Task: estimate the a collision-limit estimate on ωB97M(2)//PBE0-D3(BJ) result for the gas-phase reaction BMe2(Me-amd) → BMe(Me-amd) + Me (Me-amd: N,N'-dimethylacetamidinato) (remark: not checked against measurements).
Answer: maximum possible log10 k∞ at 200 °C, k∞ in s⁻¹ -19.1, maximum possible log10 k∞ at 300 °C, k∞ in s⁻¹ -12.5 and maximum possible log10 k∞ at 400 °C, k∞ in s⁻¹ -7.8

Task: estimate the transition-state theory on r²SCAN+rVV10 result for 1-octanethiol adsorbed on methylated amorphous SiO2 (a model of SiOCH), with 2.8 Si-CH3 and 1.4 OH per nm² (2.90 nm² cell, gas at 10 Pa) (remark: not checked against measurements; one patch of a glass that a learned potential made; the slab may have a lower form).
Answer: log10 of the equilibrium fractional coverage of the molecular (non-dissociated) precursor state at 250 °C, ignoring its reactions -7.0

Q: What does r2SCAN give for an Al atom (bonded to 8 Ti at 2.69 to 2.86 Å and 1 Hf at 3.00 Å; in the electrode's outer plane) in a stack of m-HfO2(001) between two Ti3AlC(001) contacts (remark: one small model of the interface; the stack's own moments are left out)?
A: The Bader charge on Al in the ground state is -1.29 e.

Q: What does r2SCAN give for substitutional Y (YSi) in silicon (μ_tot(q = +1) = 0 μB, μ_tot(q = 0) = 1 μB) (remark: such barriers missed their lab check, and real ones can be far lower)?
A: The height of the crossing point above the initial-state minimum in the configuration coordinate diagram, hole capture at q = 0 is 0.01 eV.

Task: estimate the ωB97M-V/C-PCM//B3LYP-D4 result for the aqueous cleavage of the Sb-O bond of Sb(OH)2-OSb(OH)2 (a cluster model of the native oxide of a III-V compound of Sb) by HF (3 added explicit waters, c(etchant) = 1 mol/L, along the associative path) (remark: this method missed its lab check; the change with temperature is unreliable).
Answer: log10 of the Eyring rate constant per bond (s⁻¹) at 80 °C and 1 M etchant 6.6

Q: What does r²SCAN+rVV10 give for a regular Al-O bond near the interface of amorphous HfO2 on amorphous Al2O3 (0.3 Å into the amorphous Al2O3 from interface 2, total charge 0, reaction: among the atoms of Al-O + H2, a step that breaks H-H and forms Hf-H, Hf-H and O-H) (remark: one path at one site in one model; a more direct path may be much lower; not checked against measurements)?
A: The forward barrier height is 1.44 eV and the barrier height for the reverse reaction is 0.45 eV.

Task: estimate the CCSD(T)//ωB97X-D3(BJ) result for the gas-phase dissociative electron attachment e⁻ + tBuNHNH2 → CH3C(CH2)(CH3)NHNH2 + H⁻ (parent molecule: tert-butylhydrazine) (remark: not checked against measurements).
Answer: thermochemical threshold at 0 K 3.59 eV

Q: What does ωB97M-V/SMD//B3LYP-D4 give for the aqueous cleavage of the Ge-Ge bond of GeH3-GeH3 (a cluster model of germanium) by OH⁻ (microsolvated by 3 additional H2O, c(etchant) = 1 mol/L, direct path without an adduct) (remark: this method missed its lab check)?
A: The Gibbs free energy of the reactant complex relative to the separated reactants at 25 °C is 32.5 kJ mol⁻¹, the Gibbs energy of activation Δ‡G at 25 °C for step 1 (germanium–oxygen bond formation, germanium–germanium bond cleavage and hydrogen transfer) referenced to the separated reactants is 91.7 kJ mol⁻¹, the Gibbs energy with respect to the infinitely separated reactants of the intermediate with the bond cleaved and a new group attached to the centre at 25 °C is 76.8 kJ mol⁻¹, the TS2 free energy referenced to the free reactants (H-transfer step, T = 25 °C) is 104.8 kJ mol⁻¹ and the product-complex free energy at 25 °C, referenced to the free reactants is 33.6 kJ mol⁻¹.

Q: What does RPBE give for an isolated Mo adatom at a close-packed step edge of Rh(100)?
A: The adatom energy at the step bottom relative to the terrace is -0.286 eV.

Q: What does r2SCAN give for the Ag-H pair (Ag on Cu's site and interstitial H) in Cu [Fm-3m] (108-site supercell, 2.05 Å apart, sharing 4 host neighbours, H beside 5 Cu)?
A: The closest H-Cu contact is 1.69 angstrom.

Q: What does LAK on r²SCAN geometries give for a Ga atom (bonded to 5 O at 1.86 to 2.11 Å) in amorphous 2:2:1 indium-gallium-zinc oxide (quenched structure 3, no defects) (remark: such values missed their lab check; a learned potential made the glass)?
A: The C_Q(⁷¹Ga) is 19.2 MHz.

Q: What does HSE06 give for vacant N site near the junction of Si3N4 with the (111) surface of Si (distance to interface 2 = 3.6 Å, in a-Si3N4, Si coordination number 3) (remark: one site in one model; the carrier is trapped on other atoms nearby)?
A: The total spin moment in charge state +2 is 1 μB, the shortest Si···Si separation across the vacancy, charge state +2 is 2.95 angstrom and the maximum on-site spin moment from Hirshfeld partitioning, on Si, charge state +2 is 0.47 μB.

Q: What does scalar-relativistic LDA give for the F–F pair (neutral atoms, isolated) (lowest state found, impact parameter b = 0, vs. Ecm) (remark: not checked against measurements)?
A: The minimum internuclear distance at a collision energy of 1 eV is 1.057 angstrom, the minimum internuclear distance at a collision energy of 3 eV is 1.012 angstrom, the minimum internuclear distance at a collision energy of 10 eV is 0.914 angstrom, the minimum internuclear distance at a collision energy of 30 eV is 0.781 angstrom, the minimum internuclear distance at a collision energy of 100 eV is 0.609 angstrom and the minimum internuclear distance at a collision energy of 300 eV is 0.4461 angstrom.

Q: What does RPBE//rev-vdW-DF2 give for the reaction Co(cyclo[CCHCHCHCH])(CO)2* → Co(CO)2* + cyclo[CCHCHCHCH]* on Al/Co-terminated CoAl(110) (remark: no saddle, and the path may rise further)?
A: The proposed-path barrier height above the adsorbed initial state is 1.13 eV.

Task: estimate the r²SCAN ΔSCF on r²SCAN+rVV10 geometries result for a C atom (in C8H10O2Ru; bonded to 2 H, C and Ru; one of 2 alike) of reacted tricarbonyl(2,3-dimethylbutadiene)ruthenium (split into C8H10O2Ru (on W) and CO (on W)) on clean W(110) (adsorbed at a surface density of 0.88 × 10¹⁴ per cm²) (remark: its lab check passed, but had no case like this; other products may be lower; a charge-transfer final state, so the main line may lie higher).
Answer: binding energy Eb of the carbon 1s level with respect to the Fermi energy after calibration to one experimental line 283.71 eV

Task: estimate the DLPNO-CCSD(T)/CBS//B3LYP-D4 plus ωB97M-V/SMD solvation with no outer waters result for [Ge(OH)6]2- + H3PO4 = [Ge(HPO4)(OH)4]2- + 2 H2O (aqueous) (ligand, in any protonation state: phosphate) (remark: not checked against measurements, and ωB97M-V/SMD's mean absolute error on binding constants is 8.1 log units).
Answer: log Keq at 25 °C 26.6

Q: What does RPBE ΔSCF on r²SCAN+rVV10 geometries give for a P atom (bonded to 4 Mo of the surface) of reacted PCl3 (split into P (on Mo) and 3 × Cl (on Mo)) on clean Mo(110) (adsorbed at a surface density of 0.89 × 10¹⁴ per cm²) (remark: its lab check passed, but had no case like this; other products may be lower)?
A: The binding energy Eb of the phosphorus 2p3/2 level with respect to the Fermi energy after calibration to one experimental line is 128.08 eV.

Task: estimate the PBE0-D3(BJ) result for the gas-phase reaction SiH3Cl + HF → SiH3F + HCl.
Answer: reaction enthalpy ΔHr at T = 298 K -28.3 kJ mol⁻¹ and ΔS_rxn at 298 K and 1 bar 1 J/(mol K)

Q: What does r2SCAN give for a Ga atom (with a share of the trapped electrons; neighbours O at 1.88, 1.88 and 1.90 Å; nearest metal In at 2.77 Å; 1.32 Å from the defect) at an O vacancy (charge 0; the missing O was bonded to 2 In, 1 Ga and 1 Zn; nearest metals Ga at 1.3 Å, In at 2.0 Å, In at 2.4 Å, Zn at 2.5 Å and In at 3.5 Å) in amorphous 4:1:1 indium-gallium-zinc oxide (remark: not checked against measurements; a learned potential made the glass; with the core hole its sign may differ)?
A: The initial-state Ga 1s binding energy relative to the average for gallium in the defect-free film is 0.54 eV and the change in the atom's initial-state Ga 1s binding energy on introducing the defect is 0.23 eV.

Task: estimate the RPBE//rev-vdW-DF2 result for the reaction MoOCl4(g) + 6 Si2Cl6(g) + H2(g) → MoSi2(s) + 10 SiCl4(g) + H2O(g) (remark: this method missed its lab check, putting depositions too far uphill).
Answer: reaction energy (electronic) -4.15 eV, Gibbs free energy of reaction at 200 °C and 1 bar partial pressure of each gas -5.55 eV, Gibbs free energy of reaction at 300 °C and 1 bar partial pressure of each gas -5.83 eV and Gibbs free energy of reaction at 400 °C and 1 bar partial pressure of each gas -6.10 eV

Q: What does ωB97M-V/SMD//B3LYP-D4 give for the Si(GeH3)3-H + CH3CO3H reaction in water (Si-H bond oxidation, SiGe cluster model) (one-step oxidation, [etchant] = 1 M, 3 extra explicit H2O) (remark: this method missed its lab check; B3LYP-D4 and ωB97M-V disagree, so the saddle may be misplaced; probably too high, as this functional overestimates saddles with a long O-O bond)?
A: The overall free-energy barrier ΔG‡ (25 °C, largest climb from the reactants or any earlier minimum) is 141.2 kJ mol⁻¹, the log10 of the Eyring rate constant per bond (s⁻¹) at 25 °C and 1 M etchant is -11.9 and the Eyring log(k2/M⁻¹ s⁻¹) per bond at 25 °C and infinite dilution is -11.9.

Task: estimate the r²SCAN+rVV10 result for the etch step (*Si)GeF3 + HF(g) → *SiH + GeF4(g) (HF breaking the last Ge-Si back bond; once the site has reacted with 2 HF) on Si0.5Ge0.5(100)-(2×1), with one H on each dimer atom (at a site where one Ge atom starts bonded to F at 1.72, F at 1.74, F at 1.74, Si at 2.39 Å, 1.22 nm² cell) (remark: one random arrangement of the alloy).
Answer: zero-point vibrational energy correction to the barrier from the adsorbed state -0.16 eV, ZPE correction to the transition-state energy (vs. separated reactants) -0.08 eV, ΔZPE of adsorption before reaction 0.08 eV and ZPE correction to the reaction energy (separated reactants → separated products) 0.01 eV

Task: estimate the RPBE ΔSCF on r²SCAN+rVV10 geometries result for an O atom (in O3Ru; bonded to Ru, and to Si and Ni of the surface) of reacted RuO4 (split into O3Ru (on Ni and Si) and O (on Si)) on bare NiSi(010), in the setting Pnma, whose b is the shortest axis (coverage 0.89 per nm²) (remark: not checked against measurements; the thin slab distorts; the surface is metastable, as it has a lower form; other products may be lower).
Answer: ΔEB(O 1s) relative to Ru-bonded O in RuO4 gas with the surface's pre-adsorption work function added -4.28 eV

Task: estimate the r²SCAN-D4/SMD//B3LYP-D4 result for the process HF + SiHCl(SiH3)2 → HCl + SiHF(SiH3)2 in the aqueous phase (undissociated species, c = 1 mol/L, pure H2O as implicit solvent only) (remark: checked against only a few measurements; the continuum hydrates HF too weakly).
Answer: free-energy change ΔG from reactants to products at 25 °C -17.1 kJ mol⁻¹

Task: estimate the CCSD(T)//ωB97X-D3(BJ) result for the SiF2⁻ + NH3 channel of dissociative attachment to SiF2(NH3) in the gas phase (remark: not checked against measurements).
Answer: thermochemical threshold at 0 K 0.37 eV

Q: What does PBE0-D3(BJ)//ωB97X-D3(BJ) give for dissociative electron attachment to gas-phase WO2Br2 yielding WOBr2⁻ + O (remark: not checked against measurements)?
A: The thermochemical threshold at 0 K is 4.99 eV.

Q: What does PBE0-D3(BJ)//ωB97X-D3(BJ) give for the dissociative attachment process e + TiCl4(CO) → Cl⁻ + TiCl3(CO) in the gas phase (remark: not checked against measurements)?
A: The thermochemical threshold at 0 K is -0.27 eV.

Task: estimate the r2SCAN result for an In atom (bonded to 6 O; 2.86 Å from the defect) at interstitial H (charge +1; as a hydroxyl; nearest metals Zn at 2.4 Å, In at 2.6 Å, In at 2.9 Å, In at 3.1 Å and Ga at 3.2 Å) in low-density a-InGaZnO4 (ρ = 5.24 g/cm³) (remark: such values missed their lab check, which had only other elements; a learned potential made the glass; the sign means little, as η is near 1).
Answer: ¹¹⁵In nuclear quadrupole coupling constant (C_Q) -261 MHz and quadrupole asymmetry parameter η 0.96

Q: What does LC-ωPBE-D3(BJ)/SMD//B3LYP-D4 give for Ti–N bond scission in Ti(OH)3-NH2 (oxidized Ti nitride surface cluster) by aqueous H2O2 with retention of the O–O bond (3 extra explicit H2O, [etchant] = 1 M, incoming ligand coordinates to the metal first) (remark: this method missed its lab check; includes the metal's uptake of water; the metal may hold too few waters)?
A: The Gibbs free energy of the reactant complex relative to the separated reactants at 25 °C is -7.4 kJ mol⁻¹, the ΔG_TS1 relative to the sum of the isolated reactants (Ti–O bond making, T = 25 °C) is 2.8 kJ mol⁻¹, the Gibbs energy change at 25 °C from the separated reactants to the first intermediate (bond uncleaved, metal bearing a new group other than water) is -4.7 kJ mol⁻¹, the TS2 free energy referenced to the free reactants (H-transfer step, T = 25 °C) is 40.4 kJ mol⁻¹, the G(INT2) − G(separated reactants) at 25 °C (bond intact, new non-aqua ligand on the metal) is -7.5 kJ mol⁻¹ and the third transition-state free energy at 25 °C for titanium–oxygen bond formation with hydrogen transfer, referenced to infinitely separated reactants is -7.8 kJ mol⁻¹.

Q: What does a mean-field microkinetic model on r²SCAN+rVV10//rev-vdW-DF2 (worse than guessing on published processes) give for thermal ALD of Ir on Ir(211) using CpIr(1,3-butadiene) and HCOOH (doses: 10 Pa for 2 s then 100 Pa for 10 s, with 5 s purges) (remark: this model missed its lab check; every site acts as a step edge in the model; the precursor already loosens a ligand as it lands; the model has no sink for the precursor's carbon, so any that stays limits growth; no growth of Ir, with solid C favoured; that may be false, as this functional puts deposition too far uphill; not yet steady)?
A: The net growth per cycle of iridium at a deposition temperature of 100 °C is 0.035 atoms/nm².

Q: What does LDA give for RP-phase Sr3Ti2O7 ((001) film at +2% biaxial strain, space group Cmc21) (remark: not checked against measurements; functionals give different space groups)?
A: The strain energy with respect to the stress-free structure is 113.3 meV per formula unit and the average in-plane normal stress (positive in tension) is 5.3 GPa.

Task: estimate the ωB97M-V/C-PCM//B3LYP-D4 result for the process H2O + In(OH)2(PH2)(H2O) → PH3 + In(OH)3(H2O) in the aqueous phase (undissociated species, c = 1 mol/L, pure H2O as implicit solvent only) (remark: checked against only a few measurements).
Answer: free-energy change ΔG from reactants to products at 25 °C 24.3 kJ mol⁻¹